vdW-DF-cx gives rock-salt RbH (+1.5% biaxial (001) strain at constant perpendicular cell length) a directional harmonic mean hole mass ⟨1/mh*⟩⁻¹ of 0.943 m_0, a total energy per atom referenced to zero strain of 1.133 meV/atom and an average in-plane stress (tensile positive) of 0.414 GPa.
DFT (LDA) predicts that In2AlP2As (space group Imm2) (on the lattice of In2GaP2As) has a directional harmonic mean hole mass ⟨1/mh*⟩⁻¹ of 0.168 m_0.